Computed values

formula  space group  case  functional  remark  result  measured
potassium thorium bromide K₂ThBr₆  P3̄1m  -  rVV10  -  V/N 39 A^3/atom  -
Hf-Cr-Pd compound Hf₂CrPd  Fm3̄m  -  vdW-DF-cx  -  N(E) within ~0.2 eV of E_F 0.724 states/eV per atom; average band velocity magnitude at E_F 2.589 10⁵ m/s  -
Ti-Mo compound Ti₅Mo₃  Pmm2  -  optB86b-vdW  -  calculated energy gap 0.0 eV  Ti0.625Mo0.375 (alloy, bcc, Im-3m): band gap = 0 eV (a metal, no gap)
Fe-Co-Ni compound Fe₄CoNi  P2/m  -  LDA  -  calculated energy gap 0.0 eV  -
titanium gallium germanide Ti₄GaGe  P6̄m2  -  PET-MAD-S 1.6 (machine-learned potential)  -  elastic tensor component C44 56.72 GPa; Poisson's ratio ν_H in the Hill approximation 0.285; longitudinal wave velocity of the polycrystalline aggregate 5.989 km/s; isotropic aggregate V_S 3.282 km/s; θ_D^el 434.1 K  -
Ca-Cd compound CaCd₅  P6/mmm  -  GGA-PBEsol  -  E_f -0.2 eV/atom  -
Zr₄Ti₄SiGe₃  I4mm  -  N12-SX  -  calculated energy gap 0.0 eV  -
SrPd2As2  I4/mmm  on the lattice of SrCo2As2  WC  -  N(E) within ~0.2 eV of E_F 0.797 states/eV per atom  -
Ga₅B₃P₈  R3m  -  GGA-PBEsol  -  m_e* 0.35 m_e  -
Ti₂S₃Se  Pm  -  LDA  doubtful: it includes the strain energy of another functional's geometry  E_f -1.4 eV/atom  -
Ga₄BAs₅  I4̄m2  +1% uniaxial strain along [100]  HSE  -  calculated E_g (direct) 1.130 eV; E_strain 0.883 meV per atom; uniaxial tensile stress (negative in compression) 1.346 GPa  -
zirconium lead oxide ZrPb₃O₈  C222  -  r²SCAN  -  density 7.454 g/cm³; average nearest-neighbor distance 2.121 Å; length of lattice vector a 5.825 Å; cell length b 11.04 Å; lattice constant c 5.827 Å; average distance between Pb and its 6 nearest neighbours 2.172 Å  -